At the hybrid DFT (HSE06) level, LiCrTe2 (space group P-3m1, #164) shows a band gap narrowing due to parallel spin alignment (HSE06) of 0.49 eV and an Eg (HSE06, FM) of 0.30 eV.
According to hybrid DFT (HSE06), nickelous sulfate (space group Cmcm, #63) has a band gap narrowing due to parallel spin alignment (HSE06) of 0.28 eV and an Eg (HSE06, FM) of 4.74 eV.
According to hybrid DFT (HSE06), scheelite-type yttrium chromate(V) has a band gap narrowing due to parallel spin alignment (HSE06) of 0.27 eV and an Eg (HSE06, FM) of 1.91 eV.
According to hybrid DFT (HSE06), RbCr(SO4)2 (space group P-3, #147) has a band gap narrowing due to parallel spin alignment (HSE06) of 0.02 eV and an Eg (HSE06, FM) of 5.02 eV.
At the hybrid DFT (HSE06) level, elpasolite K2NaFeF6 shows a band gap narrowing due to parallel spin alignment (HSE06) of 0.06 eV and an Eg (HSE06, FM) of 5.30 eV.
According to hybrid DFT (HSE06), Cr2TeO6 (space group P42/mnm) has a band gap narrowing due to parallel spin alignment (HSE06) of 0.41 eV and an Eg (HSE06, FM) of 3.08 eV.
At the hybrid DFT (HSE06) level, chromium antimonate (space group P2_1/c, #14) shows a band gap narrowing due to parallel spin alignment (HSE06) of 0.39 eV and an Eg (HSE06, FM) of 3.28 eV.
At the hybrid DFT (HSE06) level, barium manganese tetrafluoride (space group Cmc2_1, #36) shows a band gap narrowing due to parallel spin alignment (HSE06) of 0.86 eV and an Eg (HSE06, FM) of 4.40 eV.
According to hybrid DFT (HSE06), Rb2NaFeF6 (space group Fm-3m) has a band gap narrowing due to parallel spin alignment (HSE06) of 0.00 eV and an Eg (HSE06, FM) of 5.30 eV.
According to hybrid DFT (HSE06), Cr2F5 (space group C2/c) has a band gap narrowing due to parallel spin alignment (HSE06) of 0.04 eV and an Eg (HSE06, FM) of 2.58 eV.
At the hybrid DFT (HSE06) level, LiFeF4 (space group Cmmm, #65) shows a band gap narrowing due to parallel spin alignment (HSE06) of 0.56 eV and an Eg (HSE06, FM) of 4.21 eV.
At the hybrid DFT (HSE06) level, dicesium manganese tetrachloride (space group I4/mmm, #139) shows a band gap narrowing due to parallel spin alignment (HSE06) of 0.92 eV and an Eg (HSE06, FM) of 4.43 eV.
At the hybrid DFT (HSE06) level, K2NaCrF6 (space group Fm-3m) shows a band gap narrowing due to parallel spin alignment (HSE06) of 0.08 eV and an Eg (HSE06, FM) of 5.90 eV.
According to hybrid DFT (HSE06), MnAl2Te4 (space group I-42m, #121) has a band gap narrowing due to parallel spin alignment (HSE06) of 0.54 eV and an Eg (HSE06, FM) of 1.44 eV.
At the hybrid DFT (HSE06) level, iron(IV) fluoride (space group P2_1/c, #14) shows a band gap narrowing due to parallel spin alignment (HSE06) of 1.25 eV and an Eg (HSE06, FM) of 1.94 eV.
At the hybrid DFT (HSE06) level, KMnF5 (space group P4/m) shows a band gap narrowing due to parallel spin alignment (HSE06) of 0.93 eV and an Eg (HSE06, FM) of 2.94 eV.
According to hybrid DFT (HSE06), Cr(SO4)F (space group C2/c, #15) has a band gap narrowing due to parallel spin alignment (HSE06) of 0.65 eV and an Eg (HSE06, FM) of 4.06 eV.
According to hybrid DFT (HSE06), β-dinickel diphosphate has a band gap narrowing due to parallel spin alignment (HSE06) of 0.30 eV and an Eg (HSE06, FM) of 4.97 eV.
According to hybrid DFT (HSE06), Li2Ni3F8 (space group Pmna, #53) has a band gap narrowing due to parallel spin alignment (HSE06) of 0.51 eV and an Eg (HSE06, FM) of 4.97 eV.
According to hybrid DFT (HSE06), Na2FeScO4 (space group P2/m, #10) has a band gap narrowing due to parallel spin alignment (HSE06) of 0.09 eV and an Eg (HSE06, FM) of 3.14 eV.
At the hybrid DFT (HSE06) level, K2LiMnF6 (space group I4/mmm) shows a band gap narrowing due to parallel spin alignment (HSE06) of 0.19 eV and an Eg (HSE06, FM) of 3.46 eV.
At the hybrid DFT (HSE06) level, MgMnF4 (space group Pnc2, #30) shows a band gap narrowing due to parallel spin alignment (HSE06) of 0.72 eV and an Eg (HSE06, FM) of 4.94 eV.
According to hybrid DFT (HSE06), MnTaF6 (space group P-1) has a band gap narrowing due to parallel spin alignment (HSE06) of 0.00 eV and an Eg (HSE06, FM) of 2.11 eV.
At the hybrid DFT (HSE06) level, K2Cr3SbO8 (space group P21/c) shows a band gap narrowing due to parallel spin alignment (HSE06) of 0.63 eV and an Eg (HSE06, FM) of 3.08 eV.